First-principles data

formula  symmetry  case  method  remark  result
Sn2As2STe4  P-3m1  -  r2SCAN+rVV10  -  harmonic mean of the directional hole effective masses 0.110 m_0
alpha-diplatinum silicide  -  -  TASK  -  density of states N(E) averaged over approximately E_F ± 0.2 eV 0.218 states/eV per atom; average band velocity magnitude at E_F 12.18 10⁵ m/s
intermetallic MoRu2RhAl2  P4mm  -  revTPSS  -  density of states N(E) averaged over approximately E_F ± 0.2 eV 0.558 states/eV per atom
intermetallic Ni4CuAgAl2  Cmmm  -  LAK  doubtful: it includes the strain energy of another functional's geometry  ΔE_f -0.15 eV atom⁻¹
sodium lithium silver arsenide NaLiAgAs  F-43m  -  TASK  -  harmonic mean of the directional hole effective masses 0.143 m_0
AuBiS2  R-3m  -  QSGW  -  computed E_g 1.62 eV
AgBS2  I-42d  -  r2SCAN  -  computed E_g 2.34 eV
tungsten vanadium silicide W3VSi4  Pmmm  -  PBEsol  -  volume per atom 13.8 Å³ per atom
hafnium platinum silicide HfPt2Si2  I4/mmm  on the lattice of HfNi2Si2  SCAN  -  density of states N(E) averaged over approximately E_F ± 0.2 eV 0.426 states/eV per atom
intermetallic NbPd2  Immm  -  HSE06  without LO-TO splitting  highest optical phonon frequency at Γ 199 1/cm
MoP2  C2/m  +3% biaxial strain in the (001) plane  r2SCAN  -  volume per atom 15.2 Å³ per atom
cuprous nitrate  R-3c  -  HSE06  -  lowest Γ-point phonon frequency excluding acoustic modes (imaginary reported as negative) 70.19 1/cm